DFT results

When the reaction LaCp3 → LaCp3* (between the inhibitors; LaCp3 = tris(cyclopentadienyl)lanthanum) at a full inhibitor layer of (dimethylamino)trimethylsilane (bound by SiMe3(NMe2) → SiC5H14N* + ½ H2; 2.0 per nm²) on bare W(110) (1.48 nm² cell, gas at 10 Pa) is calculated with transition-state theory on r²SCAN+rVV10 (remark: not checked against measurements; from a constrained structure, not a true saddle; may include the layer's own decomposition; other bonds change too; the inhibitors move aside, over an unknown barrier; the product can fall back, so it assumes a further step that takes 1 s; the top is only an upper limit; the top may be a constrained point on the way into the layer; with estimated vibrations), the log10 of the net rate per site in s⁻¹, ignoring competing reactions (150 °C) is 4.1.

We ran transition-state theory on rev-vdW-DF2//r²SCAN+rVV10 on the reaction Ru(tmm)(CO)3 → C7H5O3Ru* + H* (by C-H scission; Ru(tmm)(CO)3 = tricarbonyl(trimethylenemethane)ruthenium) at a full inhibitor layer of acetone (bound by acetone → C3H5O* + ½ H2; 4.4 per nm²), less one molecule per cell, on clean Ru(0001) (1.57 nm² cell, gas at 10 Pa) (remark: not checked against measurements; a lower path may exist; an unconfirmed saddle; no path to this product was searched; the inhibitors move aside, over an unknown barrier; with estimated vibrations) and found that its log10 of the net rate per site in s⁻¹, ignoring competing reactions (150 °C) is -2.9, its log10 of the net rate per site in s⁻¹, ignoring competing reactions (250 °C) is -2.6 and its log10 of the net rate per site in s⁻¹, ignoring competing reactions (350 °C) is -2.4.

When the reaction Ru(dmbd)(CO)3 → Ru(dmbd)(CO)2* + CO (Ru(dmbd)(CO)3 = tricarbonyl(2,3-dimethylbutadiene)ruthenium) on a-HfO2 with 6.7 F/nm² (1.19 nm² cell, gas at 10 Pa) is calculated with transition-state theory on r²SCAN+rVV10 (remark: this method missed its lab check on sticking probabilities; one patch of a glass that a learned potential made; the slab has a lower form), the log10 of the net rate per site in s⁻¹, ignoring competing reactions (150 °C) is -3.8, the log10 of the net rate per site in s⁻¹, ignoring competing reactions (250 °C) is -3.4, the log10 of the net rate per site in s⁻¹, ignoring competing reactions (350 °C) is -3.1 and the log10 of the net rate per site in s⁻¹, ignoring competing reactions (450 °C) is -2.9.

When the reaction O-H* + MoO2Cl2 → O-MoO2Cl* + HCl at a full inhibitor layer of butylsilane (bound by SiH3(nBu) + H* → SiC4H11* + H2; 2.7 per nm²), less one molecule per cell, on amorphous Al2O3 with 7.2×10¹⁴ OH/cm² (1.11 nm² cell, gas at 10 Pa) is calculated with transition-state theory on rev-vdW-DF2//r²SCAN+rVV10 (remark: not checked against measurements; a higher saddle may lie on the way; an unconfirmed saddle; one patch of a glass that a learned potential made; the separated products may be too high; the slab has a lower form; with estimated vibrations), the log10 of the net rate per site in s⁻¹, ignoring competing reactions (250 °C) is 0.9, the log10 of the net rate per site in s⁻¹, ignoring competing reactions (400 °C) is 0.4 and the log10 of the net rate per site in s⁻¹, ignoring competing reactions (550 °C) is 0.2.

We ran transition-state theory on optB88-vdW//r²SCAN+rVV10 on the reaction O-H* + Ir(MeCp)(chd) → O-Ir(chd)* + MeCpH (Ir(MeCp)(chd) = (1,3-cyclohexadiene)(methylcyclopentadienyl)iridium) at a full inhibitor layer of (dimethylamino)trimethylsilane (bound by SiMe3(NMe2) + H* → SiC3H9* + C2H7N; 2.8 per nm²) on amorphous SiO2 with 4.1×10¹⁴ OH/cm² (1.45 nm² cell, gas at 10 Pa) (remark: not checked against measurements; from a constrained structure, not a true saddle; one patch of a glass that a learned potential made; the final products' energy is unknown; the slab has a lower form; with estimated vibrations) and found that its log10 of the net rate per site in s⁻¹, ignoring competing reactions (150 °C) is -37.1, its log10 of the net rate per site in s⁻¹, ignoring competing reactions (250 °C) is -30.2 and its log10 of the net rate per site in s⁻¹, ignoring competing reactions (350 °C) is -25.5.

We ran transition-state theory on optB88-vdW//r²SCAN+rVV10 on the reaction Hf(NMe2)4 → C8H23HfN4* + H* (by C-H scission; Hf(NMe2)4 = tetrakis(dimethylamido)hafnium) at a full inhibitor layer of butanethiol (bound by BuSH + OH* → C4H9S* + H2O; 3.8 per nm²) on model Ru native oxide: disordered RuO2 overlayer on Ru(0001), 3.8 OH per nm² (1.57 nm² cell, gas at 10 Pa) (remark: not checked against measurements; an unconfirmed saddle; its electronic state is in doubt; one patch of a glass that a learned potential made; the product can fall back, so it assumes a further step that takes 1 s; with estimated vibrations) and found that its log10 of the net rate per site in s⁻¹, ignoring competing reactions (150 °C) is -18.6, its log10 of the net rate per site in s⁻¹, ignoring competing reactions (250 °C) is -18.5 and its log10 of the net rate per site in s⁻¹, ignoring competing reactions (350 °C) is -18.5.

We ran transition-state theory on optB88-vdW//r²SCAN+rVV10 on the reaction C8H20NSi* → CH2* + C7H18NSi* at a full inhibitor layer of butyl(dimethylamino)dimethylsilane (bound by SiMe2(nBu)(NMe2) → SiC8H20N* + ½ H2; 2.0 per nm²) on clean Mo(110) (1.54 nm² cell) (remark: r2SCAN+rVV10 missed its lab check on layers' densities and losses; an unconfirmed saddle; faster ways of decomposing weren't searched; the product can fall back, so it assumes a further step that takes 1 s; the products may lie far above their lowest places; with estimated vibrations) and found that its log10 of the net rate per site in s⁻¹, ignoring competing reactions (150 °C) is 1.4, its log10 of the net rate per site in s⁻¹, ignoring competing reactions (250 °C) is 1.2, its log10 of the net rate per site in s⁻¹, ignoring competing reactions (350 °C) is 1.0 and its log10 of the net rate per site in s⁻¹, ignoring competing reactions (450 °C) is 0.8.

When the reaction [C5H7O2]* + Ru(cymene)(chd) → [C5H7O2]Ru(cymene)* + chd (Ru(cymene)(chd) = (1,3-cyclohexadiene)(p-cymene)ruthenium) at a full inhibitor layer of acetylacetone (enol) (bound by Hacac + NH2* → C5H7O2* + NH3; 3.4 per nm²), less one molecule per cell, on amorphous Si3N4 with 4.3 NH2 and 4.3 NH per nm² (1.16 nm² cell, gas at 10 Pa) is calculated with transition-state theory on HSE06-D3(BJ)//r²SCAN+rVV10 (remark: not checked against measurements; a spectator ligand has slipped on or left its metal; crowded by its periodic images; from a constrained structure, not a true saddle; its edge-sharing tetrahedra may be unusually reactive; one patch of a glass that a learned potential made; the products lie above the transition state; the slab has a lower form; with estimated vibrations), the log10 of the net rate per site in s⁻¹, ignoring competing reactions (150 °C) is -26.3, the log10 of the net rate per site in s⁻¹, ignoring competing reactions (250 °C) is -21.5 and the log10 of the net rate per site in s⁻¹, ignoring competing reactions (350 °C) is -18.1.

We ran transition-state theory on rev-vdW-DF2//r²SCAN+rVV10 on the reaction Ru(cymene)(chd) → Ru(chd)* + cymene* (Ru(cymene)(chd) = (1,3-cyclohexadiene)(p-cymene)ruthenium) at a full inhibitor layer of aniline (bound by aniline → C6H6N* + ½ H2; 4.5 per nm²), less one molecule per cell, on bare TiN(100) (1.78 nm² cell, gas at 10 Pa) (remark: not checked against measurements; from a constrained structure, not a true saddle; its electronic state is in doubt; the final products' energy is unknown; the inhibitors move aside, over an unknown barrier; with estimated vibrations) and found that its log10 of the net rate per site in s⁻¹, ignoring competing reactions (150 °C) is -59.8, its log10 of the net rate per site in s⁻¹, ignoring competing reactions (250 °C) is -48.8 and its log10 of the net rate per site in s⁻¹, ignoring competing reactions (350 °C) is -41.4.

We ran transition-state theory on rev-vdW-DF2//r²SCAN+rVV10 on the reaction [C11H19O2]* + Ru(tmm)(CO)3 → [C11H19O2]Ru(tmm)(CO)2* + CO (Ru(tmm)(CO)3 = tricarbonyl(trimethylenemethane)ruthenium) at a full inhibitor layer of 2,2,6,6-tetramethyl-3,5-heptanedione (enol) (bound by Hthd → C11H19O2* + ½ H2; 1.3 per nm²) on clean Cu(111) (1.48 nm² cell, gas at 10 Pa) (remark: not checked against measurements; from a constrained structure, not a true saddle; with estimated vibrations) and found that its log10 of the net rate per site in s⁻¹, ignoring competing reactions (150 °C) is -21.3, its log10 of the net rate per site in s⁻¹, ignoring competing reactions (250 °C) is -17.4 and its log10 of the net rate per site in s⁻¹, ignoring competing reactions (350 °C) is -14.8.

When the reaction Mo(PhEt)2 → C16H19Mo* + H* (by C-H scission, on the surface's metal atoms; Mo(PhEt)2 = bis(ethylbenzene)molybdenum) on bare cubic TaN(100), distorted (1.54 nm² cell, gas at 10 Pa) is calculated with transition-state theory on r²SCAN+rVV10 (remark: this method missed its lab check on sticking probabilities; a higher saddle may lie on the way; a structure isn't fully relaxed; the adsorbed molecule has a nearly broken bond; the ideal slab's distortion is peculiar to this cell), the log10 of the net rate per site in s⁻¹, ignoring competing reactions (150 °C) is 4.2, the log10 of the net rate per site in s⁻¹, ignoring competing reactions (250 °C) is 4.1, the log10 of the net rate per site in s⁻¹, ignoring competing reactions (350 °C) is 4.1 and the log10 of the net rate per site in s⁻¹, ignoring competing reactions (450 °C) is 4.0.

When the reaction O-H* + RuCpEt(CO)2 → O-Ru(C5H5)(CO)2* + C2H6 (RuCpEt(CO)2 = dicarbonyl(cyclopentadienyl)(ethyl)ruthenium) on wurtzite CoO(0001) with 5.7 bridging OH per nm² (a model of native cobalt oxide) (1.40 nm² cell, gas at 10 Pa) is calculated with transition-state theory on rev-vdW-DF2//r²SCAN+rVV10 (remark: this method missed its lab check on sticking probabilities; this method nearly closes the oxide's gap; with estimated vibrations), the log10 of the net rate per site in s⁻¹, ignoring competing reactions (150 °C) is -15.0, the log10 of the net rate per site in s⁻¹, ignoring competing reactions (250 °C) is -12.5, the log10 of the net rate per site in s⁻¹, ignoring competing reactions (350 °C) is -10.8 and the log10 of the net rate per site in s⁻¹, ignoring competing reactions (450 °C) is -9.6.